Computed values

Task: estimate the r²SCAN result for AsGa6P2Sb3 (Pm) (biaxially strained by -2.4% in the (001) plane).
Answer: strain energy per atom 13.90 meV/atom and average in-plane normal stress (+ tensile, − compressive) -3.865 GPa

Q: What does CHGNet 0.3.0 (machine-learned potential) give for Cr3Hf3N8Nb2 (Pm) (biaxially strained by +1.5% in the (100) plane)?
A: The strain energy per atom is 2.506 meV/atom and the average in-plane normal stress (+ tensile, − compressive) is 2.415 GPa.

Q: What does GFN1-xTB (tight binding) give for Ga5InN6 (P3m1) (+1% biaxial strain in the (0001) plane, other dimensions held)?
A: The strain energy per atom is 1.846 meV/atom and the average in-plane normal stress (+ tensile, − compressive) is 2.127 GPa.

Task: estimate the PET-OMat-S (machine-learned potential) result for Co5NiTi4 (P4/mmm) (+2.4% [100] uniaxial strain).
Answer: strain energy per atom 1.673 meV/atom and tension-positive uniaxial stress 1.474 GPa

Task: estimate the Tersoff (force field) result for ordered Ge0.2Si0.8 (R-3m) (biaxially strained by -1.5% in the (0001) plane).
Answer: strain energy per atom 6.170 meV/atom and average in-plane normal stress (+ tensile, − compressive) -3.261 GPa

Task: estimate the PBE+D3(BJ) result for BeGeS3 (R3m) (biaxially strained by -1.6% in the (0001) plane).
Answer: strain energy per atom 7.815 meV/atom and average in-plane normal stress (+ tensile, − compressive) -4.225 GPa

Task: estimate the WC result for ZnGaPS (R3m) (-1.5% biaxial strain in the (0001) plane, other dimensions held).
Answer: strain energy per atom 5.671 meV/atom and average in-plane normal stress (+ tensile, − compressive) -3.183 GPa

Task: estimate the r2SCAN+D4 result for Al3AsNP (P3m1) (+2.4% [0001] uniaxial strain).
Answer: strain energy per atom 6.648 meV/atom and tension-positive uniaxial stress 5.120 GPa

Q: What does GGA-PBEsol give for MgZn2O3 (Cmc21) (-3% biaxial strain in the (001) plane)?
A: The strain energy per atom is 14.71 meV/atom and the average in-plane normal stress (+ tensile, − compressive) is -6.626 GPa.

Task: estimate the PET-MAD-S 1.6 (machine-learned potential) result for BiCl3 (Pm-3m) ((001) plane strained biaxially by +2%, remaining dimensions unchanged).
Answer: strain energy per atom 8.914 meV/atom and average in-plane normal stress (+ tensile, − compressive) 1.715 GPa

Q: What does EAM (force field) give for Al5Co2 (P6_3/mmc) (biaxially strained by +3% in the (0001) plane)?
A: The strain energy per atom is 6.752 meV/atom and the average in-plane normal stress (+ tensile, − compressive) is 2.903 GPa.

Task: estimate the rigid-ion Morse (force field) result for Ba2ZrTiO6 (P4/mmm) (-1.2% uniaxial strain along [100]).
Answer: strain energy per atom 1.651 meV/atom and tension-positive uniaxial stress -3.224 GPa